Calculated properties

an undercoordinated Si atom with a dangling bond and bonds to one O and two Si near the dielectric-semiconductor interface in model 2 of the HfO₂/SiO₂/Si(001) stack (0.5 Å into the Si from interface 1, the upper (001) face of Si against SiO2, total charge 0, reaction: Si• + HF → Si-F + H) was studied in r²SCAN+rVV10 (remark: one path at one site in one model; the released atom ends up bonded, not free; not checked against measurements), where its activation energy of the reverse reaction equals 2.99 eV. One impact of a neutral 5 eV Cl atom on clean monoclinic HfO₂(1̄11) surface (target at 0 K, bombarded at normal incidence, line of incidence 0.80 Å from O (1.2 Å below the surface) and 1.59 Å from Hf (1.2 Å below), depth zero at the highest host atom, negative on the vacuum side) was studied in r²SCAN molecular dynamics (remark: one trajectory, not a mean), where its distance from the projectile to the nearest atom at 83.7 fs equals 2.56 angstrom, its distance from the projectile to the nearest atom at 104.7 fs equals 2.77 angstrom, its distance from the projectile to the nearest atom at 146.4 fs equals 2.83 angstrom, its distance from the projectile to the nearest atom at 211.6 fs equals 2.39 angstrom, its distance from the projectile to the nearest atom at 322.6 fs equals 2.36 angstrom and its distance from the projectile to the nearest atom at 406.6 fs equals 2.43 angstrom. Within HSE06 on r²SCAN geometries, an extra Ca atom in amorphous Al3O3N (Fermi level at mid-gap) (remark: not checked against measurements; a learned potential made the glass) is found to have a minimum-energy charge state q of 2 e. The Mg–Zr complex (MgAl–ZrAl) in AlN (aluminium nitride) (global-minimum configuration found for each charge state) was studied in DD-r²SCAN (remark: not checked against measurements), where its acceptor level (−1/0) above Ev equals 5.57 eV, its pressure dependence of the (0/-1) level above EV, d(ET − EV)/dP equals 10 meV/GPa and its pressure dependence of the (0/-1) level depth below EC, d(EC − ET)/dP equals 33 meV/GPa. Within r2SCAN, a Ga atom (bonded to 4 O; 3.89 Å from the defect) at an O vacancy (charge +2; the missing O was bonded to 2 In and 1 Ga; nearest metals Ga at 2.1 Å, In at 2.2 Å, In at 2.3 Å, In at 3.1 Å and Zn at 3.4 Å) in amorphous In-Ga-Zn oxide (In:Ga:Zn = 3:1:1) (remark: not checked against measurements; a learned potential made the glass; without the cell's charged background, about 0.2 eV higher per unit of positive charge; with the core hole its sign may differ) is found to have a Ga 1s binding energy shift in the initial-state approximation, relative to the Ga mean in the pristine film of 0.08 eV and a Ga 1s binding energy shift in the initial-state approximation, relative to the same atom without the defect of 0.12 eV. Within r2SCAN, AlSb (F-43m) with Be replacing 3.12% of the Al atoms (5.4×10²⁰ cm⁻³) (non-SOC calculation, ordered array of charge-neutral dopants, undoped r2SCAN+rVV10 cell parameters) (remark: not checked against measurements) is found to have a penetration of the Fermi level into the valence band of the impurity-free host with as many holes in a uniform negative background of 0.174 eV. Cl on C's site next to Si on C's site in 4H-SiC in P63mc (4H polytype, charge +2, spin 1/2, on the hexagonal site of C and the quasi-cubic site of C, about Cs symmetry, nucleus: Si with 4 Si at 2.13 to 2.17 Å, part of the defect, 3.41 Å from the atom with the most spin) was studied in HSE06 (remark: the isotropic part lacks core polarization), where its smallest-magnitude principal value of the ²⁹Si hyperfine tensor equals 0.85 MHz, its ²⁹Si principal hyperfine coupling constant (intermediate in magnitude) equals 1.23 MHz and its ²⁹Si A-tensor eigenvalue of greatest magnitude equals 1.40 MHz. Within PBEsol ΔSCF on r²SCAN+rVV10 geometries, an O atom (in C2H4O2; bonded to H and C) of reacted acetic acid (inserted into a surface Si-Si bond) on adsorbate-free Si(111) (2×2) surface with adatoms and rest atoms (surface concentration Γ = 0.65 nm⁻²) (remark: the real surface's full reconstruction is left out; other products may be lower) is found to have a BE(O 1s) relative to E_vac of the surface prior to adsorption (single-line experimental calibration) of 536.71 eV. Within r2SCAN, Ga_As near the Al₂O₃/As-terminated GaAs(001) interface (1.5 Å into the GaAs from interface 2, the lower As-terminated (001) face of GaAs against Al2O3, at a site bonded to 1 Al + 1 As + 2 Ga) (remark: one site in one model; shallow levels aren't counted; includes a wider rearrangement of the stack) is found to have an energetically favoured charge state with EF at the top of the GaAs valence band of 2 e and a q(EF = E_CBM), GaAs of -2 e. The recoil ejection of AlF from the surface of reconstructed amorphous Al₂O₃ with F (collective outward surface-normal recoil of 20.1 eV on AlF with its co-shared ligands, 3 Al-O and 1 F-Al substrate bonds, Al 2.74 Å below the highest atom, 1.11 nm² cell, 0 K, one trajectory, ejecta = kicked atoms and ligands that came along, less those that separated) was studied in r²SCAN molecular dynamics (remark: a learned potential made the glass), where its spin moment integrated in the departing fragment's atomic spheres at 57.46 fs equals 0.00 μB, its spin moment integrated in the departing fragment's atomic spheres at 72.03 fs equals 0.00 μB, its spin moment integrated in the departing fragment's atomic spheres at 97.56 fs equals 0.00 μB and its spin moment integrated in the departing fragment's atomic spheres at 132.38 fs equals 0.00 μB. The band of the Si-O stretch of O bonded to Ru and Si (one mode per cell) at the reacting site after the step O-H* + RuCp2 → O-Ru(C5H5)* + CpH on OH-terminated α-cristobalite SiO₂(101) with 4.9 single Si-OH groups per nm² (1.6 nm² surface cell) was studied in rev-vdW-DF2 (remark: the product may have lower forms), where its bond length averaged over the stretching bonds equals 1.605 angstrom. thermal ALD of Ni2Al3 on Al-terminated Ni2Al3(10-11) from Ni(tmeda)Cl2, then AlCl3, then H2 (doses: 10 Pa for 2 s then 100 Pa for 10 s then 100 Pa for 10 s, with 5 s purges, tmeda: tetramethylethylenediamine) was studied in a mean-field microkinetic model on rev-vdW-DF2 (worse than guessing on published processes) (remark: this model missed its lab check; the precursor already loosens a ligand as it lands; the model has no sink for the precursor's carbon, so any that stays limits growth; no growth of Ni2Al3; that may be false, as this functional puts deposition too far uphill), where its net Al growth per cycle at 100 °C equals 0.00 atoms/nm², its net Ni growth per cycle at 100 °C equals 0.00 atoms/nm², its net Al growth per cycle at 300 °C equals 0.00 atoms/nm², its net Ni growth per cycle at 300 °C equals 0.00 atoms/nm², its net Al growth per cycle at 400 °C equals 0.00 atoms/nm² and its net Ni growth per cycle at 400 °C equals 0.096 atoms/nm². H_i in a-In-Hf-O (In:Hf = 5:1) (avg. over sites) was studied in r2SCAN (remark: a learned potential made the glass; not checked against measurements; the RPA puts such levels lower in energy), where its +1/-1 charge-state transition level measured downward from the CBM (non-hydride configurations excluded at -1) equals -1.02 eV. a bilayer of H-WSTe (S-W-Te from the bottom) in AbA CbC stacking (stacking sequence read from the bottom up, capital letters denote anions) was studied in HSE06 on r²SCAN+rVV10 geometries (remark: not checked against measurements), where its zone-center VBM energy with the top-side vacuum level set to zero equals -3.267 eV, its proportion of the valence-band-edge state localised in layer 1 from the bottom equals 98 %, its proportion of the valence-band-edge state localised in layer 2 from the bottom equals 2 %, its CBM energy at the K point referenced to the top-surface vacuum level equals -2.913 eV, its fraction of the CBM probability density in layer 1 from the bottom equals 0.00 % and its fraction of the CBM probability density in layer 2 from the bottom equals 100 %. Al-on-In substitutional defect near the amorphous Al₂O₃/amorphous In₃GaZn₂O₈ heterointerface (layer: amorphous In₃GaZn₂O₈, distance from interface 1: 3.1 Å, bonded atoms: 4 O) was studied in TASK (remark: one site in one model; shallow levels aren't counted; includes a wider rearrangement of the stack), where its charge state stable throughout the band gap of amorphous In₃GaZn₂O₈ equals 0.00 e. Within r²SCAN on HSE06 geometries, the Li–Mg complex (LiZn–MgZn) in ZnO (zinc(II) oxide) (charge 0, spin 1/2, about Cs symmetry, nucleus: O with 4 Zn at 1.95 to 1.99 Å, 3.05 Å from the atom with the most spin, mean of 2 alike) is found to have a ¹⁷O CQ of -0.73 MHz and a Voronoi spin population of the atom of 0.041 electrons.